Calculated properties

crystal; space group; system; functional; remark; result
monoclinic β-Ga2O3 (C2/m) with 4.17% of the Ga atoms replaced by Ti (1.6×10²¹ cm⁻³); -; neutral impurity under periodic boundary conditions, site surrounded by 6 O, site-symmetry group m (Cs), cell held at the undoped r2SCAN lattice, without spin-orbit coupling; r2SCAN; "not checked against measurements; dopant states pin the Fermi level, so the carrier count is an estimate"; "supercell magnetic moment per dopant atom 0.89 μB; Ti local moment 0.79 μB; magnetic moment on the neighbours of Ti -0.03 μB"
SiO* dissociation to O* and Si* on the Rh(211) surface; -; -; r²SCAN+rVV10//rev-vdW-DF2; "not checked against measurements; the slab's lower magnetic state isn't used"; ΔE of reaction with adsorbates at infinite separation 0.35 eV
gaseous SiH2(C2H4); -; name: (ethylene)dihydridosilicon; B2GP-PLYP-D3(BJ)//ωB97X-D3(BJ); not checked against measurements; "ionisation energy (vertical) 9.21 eV; adiabatic IP 8.34 eV"
gas-phase reaction [In(NMe2)]2 → 2 In(NMe2); -; -; a collision-limit estimate on r²SCAN-D4//PBE0-D3(BJ); not checked against measurements; "log10 of the upper-bound first-order rate constant (s⁻¹) in the high-pressure limit at 200 °C 5.7; log10 of the upper-bound first-order rate constant (s⁻¹) in the high-pressure limit at 300 °C 7.9; log10 of the upper-bound first-order rate constant (s⁻¹) in the high-pressure limit at 400 °C 9.5"
F/a-Al2O3 at 7.2 F atoms nm⁻²; -; "Cl atom (bonded to Al; one of 2 alike) of intact adsorbed AlCl3, adsorption density 0.90 nm⁻²"; r²SCAN ΔSCF on r²SCAN+rVV10 geometries; "its lab check passed, but had no case like this; one small patch, and a learned potential made the glass; the surface is metastable, as it has a lower form; a bond of the surface opens"; Cl 2p3/2 core ionization energy (relative to the vacuum level of the surface with no adsorbate, calibrated using one experimental peak) 205.13 eV
Ti(NH2)(HI)I2(ads) on TiN(100) with N/Ti termination; -; -; RPBE//rev-vdW-DF2; "the same calculation in rev-vdW-DF2 missed its lab check; a bond is so stretched that an adsorbate may be little more than its pieces; some starts fell apart, so it may be short-lived"; E_f (vs. Ti(s), HI(g), NH3(g), H2(g)) -3.64 eV
gas-phase ion-pair formation e⁻ + CH3C≡CH → CH2C≡CH⁺ + H⁻ + e⁻; -; parent molecule: propyne; r²SCAN-D4//ωB97X-D3(BJ); not checked against measurements; thermodynamic energy threshold E_thr at 0 K 11.72 eV
wurtzite ZnO; -; carbon on the oxygen site (C_{O}), lowest-energy structure taken separately for each charge; r2SCAN; not checked against measurements; "lowest principal elastic dipole moment at charge -1 and EF = Ev (positive sign: defect expands the lattice) -0.7 eV; second-largest principal value of the elastic dipole tensor Pij at q = -1 with the Fermi level at the valence band edge (positive sign for expansion) 3.0 eV; maximum principal elastic dipole, charge -1, EF − E_VBM = 0 (positive for expansion) 3.0 eV"
gas-phase reaction Ti(OMe)4 + SiH4 → TiH(OMe)3 + SiH3(OMe); -; -; transition-state theory on ωB97M(2)//PBE0-D3(BJ); "not checked against measurements; the saddle lies below the separated products; a lower saddle may have been missed"; "decadic logarithm of the rate per molecule (s⁻¹) at T = 200 °C with 100 Pa of the co-reactant -3.8; decadic logarithm of the rate per molecule (s⁻¹) at T = 300 °C with 100 Pa of the co-reactant -2.8; decadic logarithm of the rate per molecule (s⁻¹) at T = 400 °C with 100 Pa of the co-reactant -2.0"
the gas-phase ligand exchange SiH(CH3)3 + Si2H6 → SiH2(CH3)2 + CH3SiH2SiH3; -; -; ωB97M-V//ωB97X-D3(BJ); -; "ratio of the Eckart tunneling-corrected to the uncorrected rate constant for the highest TS at 100 °C 1.1; ratio of the Eckart tunneling-corrected to the uncorrected rate constant for the highest TS at 200 °C 1.1; ratio of the Eckart tunneling-corrected to the uncorrected rate constant for the highest TS at 300 °C 1.1; ratio of the Eckart tunneling-corrected to the uncorrected rate constant for the highest TS at 400 °C 1"
HfO2/SiO2 on Si(001); -; "Si atom (bonded to 4 O at 1.60 to 1.63 Å; 2.5 Å into the amorphous SiO2 from the SiO2/HfO2 interface nearest the channel's upper face) in a stack"; PBEsol ΔSCF on HSE06 geometries; "atoms' shifts narrowly missed their lab check; one small model of the interface; the frozen core made Si's shifts 12% too large in test molecules; includes this model's interface dipole"; "core-level shift (CLS) of Si 2p from its mean binding energy at interior sites of the silicon layer 3.32 eV; ΔEB(Si 2p, initial state) relative to the Si interior mean 1.26 eV; Si 2p binding-energy shift due to final-state effects (reference: average line inside the silicon) 2.06 eV"
amorphous SiO2 with 4.1 OH per nm²; -; "reaction O-H* + Hf(NMe2)4 → O-Hf(NMe2)3* + HNMe2 (Hf(NMe2)4 = tetrakis(dimethylamido)hafnium) at a full inhibitor layer of butylphosphonic acid (bound by BuPO3H2 + OH* → PC4H10O3* + H2O; 3.4 per nm²), 1.45 nm² cell"; r²SCAN+rVV10; "not checked against measurements; from a constrained structure, not a true saddle; one patch of a glass that a learned potential made; the slab has a lower form"; "ETS − E(separated reactants) 3.81 eV; ΔE‡ (from the adsorbed state) 4.60 eV"
Pca2₁ HfO2 with 6.25% Nb on cation sites and 3.12% N on anion sites; -; σ = 0, single SQS configuration, Hf30Nb2O62N2; r²SCAN+rVV10; -; "mean BEC of Nb 6.00 e; mean BEC of Hf 5.24 e; mean BEC of O -2.63 e; mean BEC of N -3.18 e"
gaseous Ni(CO)3(PH3); -; name: tricarbonyl(phosphine)nickel; ωB97M-V//ωB97X-D3(BJ); -; cation energy change on optimisation from the neutral molecule's geometry -0.61 eV
elementary step hfac* → CF3C(O)CC(CF3)O* + H* over Ir(111); -; hfac: hexafluoroacetylacetonate; RPBE//rev-vdW-DF2; -; activation energy from the adsorbed reactant 0.65 eV
(110) facet of MgF2; -; reaction Mg* + 2 F* + HNMe2(g) → Mg vacancy + MgF(NMe2)(g) + HF(g) at a top Mg atom (originally bonded to 5 F), cell area 1.58 nm²; rev-vdW-DF2//r²SCAN+rVV10; r2SCAN+rVV10 missed its lab check on which materials etch; overall energy of reaction per atom etched 6.82 eV
non-crystalline In–Ga–Zn oxide with [In]:[Ga]:[Zn] = 2:1:1; -; "In atom (bonded to 6 O; 2.70 Å from the defect) at interstitial H (charge +1; as a hydroxyl; nearest metals In at 2.7 Å, In at 2.7 Å, In at 2.8 Å, In at 3.2 Å and Ga at 3.4 Å)"; r2SCAN; "such values missed their lab check, which had only other elements; a learned potential made the glass"; "C_Q (e²qQ/h) of ¹¹⁵In 140 MHz; EFG asymmetry parameter η 0.76"
F2 on hydroxylated m-HfO2 (-111) with 2.3 on-top OH, 2.3 bridging OH and 2.3 co-adsorbed H2O molecules per nm²; -; not dissociated, surface concentration 0.76E14 cm-2; RPBE-D3//r²SCAN+rVV10; "not checked against measurements; at best metastable, as a reacted form is lower in r2SCAN+rVV10"; electronic adsorption energy ΔE_ads, exothermic negative -0.30 eV
clean Si(001)-2×1, with its top layer of Ge; -; reaction N (adatom) + Ge (top layer) → N (top layer) + Ge (adatom) (an adatom's exchange into the top layer), 2.36 nm² cell; transition-state theory on rev-vdW-DF2//r²SCAN+rVV10; not checked against measurements; "log10 of the rate constant in s⁻¹ at 400 °C 9.9; log10 of the rate constant in s⁻¹ at 600 °C 10.5; log10 of the rate constant in s⁻¹ at 800 °C 10.8; log10 of the rate constant in s⁻¹ at 1000 °C 11.1"
AlN in the flat-layer P6_3/mmc-type hexagonal structure (planarity imposed), 16.7% of cation sites occupied by B; -; film constrained in plane to the (0001) net of the wurtzite phase, equibiaxial strain -1%, alloy modeled by one Al40B8N48 SQS; r2SCAN; the same calculation in HSE06 missed its lab check; calculated band gap Eg (counting any defect levels) 3.74 eV
Rh2Si; Pnma; (101) surface, outer planes as cut: Rh/Rh/Si/Rh at depths of 0.0/0.8/1.2/1.4 Å, axes: 5.5 × 3.9 × 7.4 Å; optB88-vdW//rev-vdW-DF2; not checked against measurements; WF 4.84 eV
ZrN; Fm-3m, cubic; interstitial hydrogen (H_{i}), ground-state configuration, H adjacent to 4 Zr and 4 N, H2 gas as the H reservoir; r²SCAN+rVV10 on rescaled r²SCAN geometries; not checked against measurements; "E_sol (no ZPE) 1.35 eV; impurity solution energy after r2SCAN zero-point correction 1.47 eV"
Nb on Mo's site beside O on S's site in free-standing monolayer 2H-MoS2; -; -; dielectric-dependent range-separated hybrid r²SCAN; -; "equilibrium charge state at midgap -1 e; largest stable q (signed) 0.00 e; most negative stable charge state -1 e"
vapor-phase conversion of CuCl into CuH2Cl via H2 oxidative addition; -; -; transition-state theory with Eckart tunneling on CCSD(T)//ωB97X-D3(BJ); "the same calculation in ωB97M-V missed its lab check on rates; a large T1 diagnostic; needs a change of spin, so may be far slower; may be far slower at low pressure; a path in another spin may be far faster; its basis overbinds saddles with such heavy atoms, so the barrier is probably too low"; "log10 of the high-pressure rate constant k∞ (cm³ molecule⁻¹ s⁻¹) on the triplet potential energy surface at T = 100 °C -56.1; log10 of the high-pressure rate constant k∞ (cm³ molecule⁻¹ s⁻¹) on the triplet potential energy surface at T = 200 °C -46.4; log10 of the high-pressure rate constant k∞ (cm³ molecule⁻¹ s⁻¹) on the triplet potential energy surface at T = 300 °C -40.0; log10 of the high-pressure rate constant k∞ (cm³ molecule⁻¹ s⁻¹) on the triplet potential energy surface at T = 400 °C -35.5"
a shorted capacitor of wurtzite Al0.67Sc0.33N (0001) between Pd(111) electrodes; -; 8 cation planes thick, ordered alloy with zigzag chains of the rarer cation, fcc Pd strained to fit the film, abrupt single-domain model, planes counted from the interface that the polarization points away from; r²SCAN+rVV10; not checked against measurements; "out-of-plane polar displacement of cations relative to anions in cation layer 1 0.43 angstrom; out-of-plane polar displacement of cations relative to anions in cation layer 2 0.49 angstrom; out-of-plane polar displacement of cations relative to anions in cation layer 3 0.49 angstrom; out-of-plane polar displacement of cations relative to anions in cation layer 4 0.49 angstrom; out-of-plane polar displacement of cations relative to anions in cation layer 5 0.49 angstrom; out-of-plane polar displacement of cations relative to anions in cation layer 6 0.49 angstrom"
the reactant complex of the gas-phase reaction Al(CH3CH(CH3)O)(CH3)2 + SiH3OH → Al(CH3CH(CH3)O)(OSiH3)(CH3) + CH4; -; "singlet; second reactant: a molecular model of a lone silanol, in its smallest model; surface modeled: silica"; ωB97M-V//ωB97X-D3(BJ); not checked against measurements; ΔH(298 K) relative to separated reactants -99.9 kJ/mol
gas-phase dissociation RuCp(dmpd) → RuCp + dmpd; -; dmpd: 2,4-dimethylpentadienyl; ωB97M-V//ωB97X-D3(BJ); not checked against measurements; bond dissociation energy D_0 5.07 eV
freestanding (011)-oriented Hf0.5Zr0.5O2 thin film 8 cation layers thick, cut from the ferroelectric orthorhombic Pca2_1 phase; -; polar axis c, Hf and Zr in alternate planes, with 2 × (F⁻ added on the positive face and O replaced by F on the negative face) per 37 Å² cell, faces named by its polarization as cut; one-shot HSE06 on r²SCAN+rVV10 orbitals and geometries; not checked against measurements; parent bulk phase energy with the monoclinic (P21/c) bulk set to zero 66.1 meV per cation
zinc-blende AlAs; F-43m; Fe on Al's site, neutral, 5 unpaired electrons, 1e20 defects/cm³; PBEsol (partly with r²SCAN force constants) + T-matrix and Boltzmann transport; "the same calculation in r2SCAN missed its lab check; leaves out scattering by the defect's spin or reorientation"; "mean inverse phonon lifetime at 0.5 THz from defect-induced force-constant changes alone 0.016 ns⁻¹; mean inverse phonon lifetime at 1 THz from defect-induced force-constant changes alone 0.30 ns⁻¹; mean inverse phonon lifetime at 1.5 THz from defect-induced force-constant changes alone 1.8 ns⁻¹; mean inverse phonon lifetime at 2 THz from defect-induced force-constant changes alone 7.9 ns⁻¹; mean inverse phonon lifetime at 3 THz from defect-induced force-constant changes alone 30 ns⁻¹; mean inverse phonon lifetime at 4 THz from defect-induced force-constant changes alone 37 ns⁻¹"
diamond cubic Si; Fd-3m, cubic; substitutional platinum impurity adjacent to a substitutional arsenic impurity (Pt_{Si}–As_{Si}), charge 0, spin 1/2, about Cs symmetry, nucleus: Si with 1 Pt at 2.31 Å and 3 Si at 2.33 to 2.39 Å, 2.31 Å from the atom with the most spin; DD-PBE0 on HSE06 geometries; "rough, as it's sensitive to the k-mesh; the isotropic part lacks core polarization"; "Fermi-contact hyperfine coupling a for silicon-29 11.4 MHz; axial component b of the ²⁹Si hyperfine tensor (A∥ = a + 2b) 0.13 MHz"
Ne + S system (two neutral atoms in free space); -; for the lowest-energy unrestricted determinant found; scalar-relativistic r²SCAN; -; "net number of unpaired spins at a separation of 0.9 Å 0.00; net number of unpaired spins at a separation of 1 Å 0.00; net number of unpaired spins at a separation of 1.1 Å 0.00; net number of unpaired spins at a separation of 1.2 Å 0.00; net number of unpaired spins at a separation of 1.3 Å 0.00; net number of unpaired spins at a separation of 1.4 Å 0.00"
solid Hf(hmds)2Cl2; -; molecular crystal, space group P212121, 4 formula units per primitive cell, hypothetical packing copied from the Ti analogue; PBE0-D4//rev-vdW-DF2; "the same calculation in rev-vdW-DF2 missed its lab check on differences between like compounds; the real compound may be bridged, and far less volatile"; "static sublimation energy without vibrational contributions 102.9 kJ/mol; approximate solid-to-gas enthalpy change at 298 K (static energy change − 2RT) 97.9 kJ/mol; static sublimation energy (D4 dispersion term only) 121.0 kJ/mol"